Simulation summary

crystal & symmetry & case & method & remark & result \\
\hline
gas-phase dissociative ionization e⁻ + W(O)Me2 → W(O)Me⁺ + CH3 + 2 e⁻ & - & - & B2GP-PLYP-D3(BJ)//ωB97X-D3(BJ) & not checked against measurements; a ground state's spin is unsure & thermodynamic energy threshold E_thr at 0 K 10.65 eV \\
sphalerite ZnSe & - & point defect As_Se & r²SCAN & - & no. of unpaired electrons for defect charge 0 1; no. of unpaired electrons for defect charge -1 0.0 \\
a-Al₂O₃ (7.2 OH/nm²) & - & reaction O-H* + Mo(NtBu)2(NMe2)2 → O-Mo(NtBu)2(NMe2)* + HNMe2 (Mo(NtBu)2(NMe2)2 = bis(tert-butylimido)bis(dimethylamido)molybdenum) at a full inhibitor layer of butylphosphonic acid (bound by BuPO3H2 + OH* → PC4H10O3* + H2O; 5.4 per nm²), surface cell area 1.11 nm² & rev-vdW-DF2//r²SCAN+rVV10 & not checked against measurements; crowded by its periodic images; from a constrained structure, not a true saddle; one patch of a glass that a learned potential made; the reference layer relaxed to a lower form; the slab has a lower form & activation barrier from the adsorbed state 18.86 eV \\
(0001) face of 4H-SiC with a single hydrogen atom on every outermost silicon & - & reaction Si-H* + aniline → Si-NHPh* + H2, surface cell area 0.98 nm² & ωB97M-V//r²SCAN+rVV10 & r2SCAN+rVV10 missed its lab check on barriers; on the hexagonally stacked one of this polytype's two terraces & activation barrier from the adsorbed state 2.19 eV; apparent barrier (transition state vs. separated reactants) 1.62 eV \\
Br/t-WSi₂(112) adlayer system with atomic Br on the Si termination & - & supercell area of 1.24 nm² & optB88-vdW//rev-vdW-DF2 & not checked against measurements & average formation energy per adsorbate at a coverage of 0.8 nm⁻², relative to gas-phase Br₂ -2.07 eV; average formation energy per adsorbate at a coverage of 3.2 nm⁻², relative to gas-phase Br₂ -2.03 eV; average formation energy per adsorbate at a coverage of 4.8 nm⁻², relative to gas-phase Br₂ -1.99 eV \\
one O2 molecule on free-standing monolayer h-BN with a six-atom hole (one ring) whose 6 rim atoms each carry one H & - & in its physisorption well & r²SCAN+rVV10 & the molecule can also react with the sheet & out-of-plane distance of the mass center from the middle plane of the sheet 2.45 angstrom; lateral dist. from CoM to defect center 0.69 angstrom; acute angle between the molecule's axis and the sheet's normal 81 degrees; charge carried by the molecule according to Bader partitioning -0.01 e; smallest separation between oxygen in the molecule and boron in the sheet 3.20 angstrom; smallest separation between oxygen in the molecule and hydrogen in the sheet 2.89 angstrom \\
α-quartz SiO₂ & P3₂21, No. 154 & Hᵢ–Ge_Si, charge -1, C1 symmetry, local vibrational mode: the highest of 2, mainly a stretch of O-H & r²SCAN & the structure may be metastable in r2SCAN; rough, as the stretch pulls hard on its neighbours & harmonic vibrational wavenumber 3303 1/cm; harmonic wavenumber with deuterium substituted for the hydrogen atom of the defect 2411 1/cm; harmonic frequency ω with an O atom 0.98 Å away from the defect's H labeled as ¹⁸O instead of ¹⁶O 3291 1/cm \\
SOCl₂ on Ru(0001)-(1×1)-H with H in fcc hollow sites & - & molecular adsorption, coverage 0.99 nm⁻² & r²SCAN+rVV10 & - & surface preparation energy (distortion to the adsorption geometry) 0.01 eV; ΔE_def of the adsorbate 0.00 eV; interaction energy between the distorted adsorbate and distorted surface -0.41 eV; dispersion component of the adsorption energy from the nonlocal correlation functional -0.31 eV; zero-point energy change upon adsorption (ΔZPE) 0.01 eV; highest-frequency harmonic mode of the adsorbate 1262 1/cm \\
Hf₀.₅Zr₀.₅O₂ (polar orthorhombic Pca2₁) doped with Ca on 3.12% of the cation sublattice and charge-balanced by vacancies on 1.56% of O sites & - & (111) film with εxx = εyy = -3% in the film plane, one quasirandom Zr₁₆Hf₁₅CaO₆₃ supercell, monodomain, index 1 for the long axis, index 3 for the polarization direction relative to fluorite & GGA-PBEsol & not checked against measurements & piezoelectric modulus d33,f of a laterally clamped film along the surface normal -5.61 pm/V \\
CH₂N(CH₂)CHC(CH₂)O on Cu(111) & - & - & rev-vdW-DF2 & - & minimum bond length from adsorbed-species carbon to surface copper 2.06 angstrom; minimum bond length from adsorbed-species oxygen to surface copper 2.02 angstrom; r_max(C–C), adsorbate-internal bonds 1.46 angstrom; C–O bond length in the adsorbate 1.30 angstrom; length of the longest C-N bond within the adsorbed species 1.44 angstrom \\
an O vacancy with added N near the interface of amorphous Al2O3 on amorphous InGaZnO4 & - & 6.4 Å into the amorphous InGaZnO4 from interface 1 & HSE & one site in one model; this method missed its lab check & isotropic HFCC (14N) of the atom with the largest spin population, charge state +2 32.3 MHz \\
Al₃Sc & Pm-3m, No. 221 & isolated 1.18 nm thick (111) slab, slab of 5 atomic layers, ordered Cl adlayer (3.5 atoms/nm²) on the top surface & r²SCAN & - & relaxed interlayer distance between layers 1 and 2 from the top 2.382 angstrom; relaxed interlayer distance between layers 2 and 3 from the top 2.377 angstrom; relaxed interlayer distance between layers 3 and 4 from the top 2.387 angstrom \\
Ga₂O₃ (amorphous) & - & Ga atom (bonded to 4 O; 2.98 Å from the defect) at interstitial H (charge -1; as a hydroxyl; nearest metals Ga at 2.6 Å, Ga at 2.6 Å, Ga at 2.8 Å, Ga at 2.8 Å and Ga at 2.9 Å) & r²SCAN & not checked against measurements; a learned potential made the glass; metals trap two of the electrons, and in HSE06 such forms are almost never as stable as charge +1; without the cell's charged background, about 0.2 eV higher per unit of positive charge; with the core hole its sign may differ & Ga 1s BE shift (initial state only) vs. mean Ga BE of the defect-free film -0.21 eV; Ga 1s binding energy shift in the initial-state approximation, relative to the same atom without the defect 0.15 eV \\
N dangling bond (backed by three Ga) near the interface of Al₂O₃ on GaN(0001) & - & 1.1 Å into the GaN from interface 2, the N face, (000-1), of GaN against Al2O3, total charge 0, reaction: among the atoms of N• + H2, a step that breaks N-H and forms N-H & LC-ωPBE & one path at one site in one model; a more direct path may be much lower; the dangling bond's spin starts on another atom; not checked against measurements & apparent activation energy relative to the separated neutral dangling bond and gas-phase H₂ 0.86 eV \\
LiSr₂Ge₃ & Fmmm, No. 69 & r2SCAN-optimized geometry with lattice parameters a < b < c & LAK + Boltzmann transport with a constant mean free path & not checked against measurements & [ρ(B) − ρ(0)]/ρ(0) (orbital, B ⊥ J, mean of three axes, Bλ = 100 T nm) 0.98 %; [ρ(B) − ρ(0)]/ρ(0) (orbital, B ⊥ J, mean of three axes, Bλ = 1000 T nm) 45 %; orbital Δρ/ρ (B ∥ I, three-axis average, Bℓ = 100 T nm) 0.26 %; orbital Δρ/ρ (B ∥ I, three-axis average, Bℓ = 1000 T nm) 3.8 % \\
InGaZnO₄ in the R3m structure with 25% Ta occupancy of the In positions (dopant density 3.1×10²¹ cm⁻³) & - & Ga and Zn on separate crystal planes, periodically arranged neutral dopants, cell fixed to the undoped r2SCAN one, spin-orbit interaction omitted & TASK on r²SCAN geometries & not checked against measurements; dopant states pin the Fermi level, so the carrier count is an estimate & Fermi level position above the conduction band edge of the undoped host in the rigid-band approximation (RBA) at the same electron count 1.690 eV; DOS at the Fermi level in the rigid-band approximation (undoped host, same electron density) 2.8e+21 per eV per cm³ \\